Simulation summary

Q: What does GGA-PBEsol give for Cd3ZnSe4 in R3m?
A: The ΔHf is -0.57 eV per atom.

Task: estimate the WC result for NaCdClBr2 in P21/m.
Answer: ΔHf -1.36 eV per atom

Task: estimate the HSE result for CaNi2InZn2 in P-3m1.
Answer: ΔHf -0.20 eV per atom

Task: estimate the r²SCAN result for BiAgSeS in P3m1.
Answer: ΔHf -0.31 eV per atom

Task: estimate the SCAN+rVV10 result for HfS in P63/mmc.
Answer: ΔHf -1.61 eV per atom

Task: estimate the PET-MAD-S 1.6 (machine-learned potential) result for Pt4Si in I4/m.
Answer: ΔHf -0.24 eV per atom

Task: estimate the HSE result for MgHg2ZnSe4 in R3m.
Answer: ΔHf -0.71 eV per atom

Q: What does r²SCAN+SOC give for Mg2Zn4S5Se in Pmm2?
A: The ΔHf is -0.97 eV per atom.

Task: estimate the WC result for Zn6S4SeTe in P3m1 (remark: doubtful: it includes the strain energy of another functional's geometry).
Answer: ΔHf -0.71 eV per atom

Task: estimate the HSE result for PdTl2Cl6 in Fm-3m.
Answer: ΔHf -0.80 eV per atom

Task: estimate the GGA-PBEsol result for Ba2Au3Ge in Pmm2.
Answer: ΔHf -0.65 eV per atom

Task: estimate the PET-OMat-S (machine-learned potential) result for Pd2FeAu in P4/mmm.
Answer: ΔHf -0.11 eV per atom